Computed values

Formula, Space group, Theory, Result
La2CoTi3O10, I-4m2, DFT (r2SCAN), largest single-site spin moment (m_max) 2.720 Bohr magnetons
NaNbWO6, Imma, DFT-PBEsol, "ρ 4.730 g/cc; ⟨d_NN⟩ 1.962 Å; a-axis lattice constant 7.293 Å; cell length b 7.321 Å; unit cell dimension c 10.41 Å; ⟨d_NN⟩ (Na site, 18-fold coordination) 3.458 Å"